First-principles data

compound, space group, system, theory, calculated Eg (direct) [eV]
ScInTe3, Cmc21, "sheet, 1 layer", HSE03, 1.269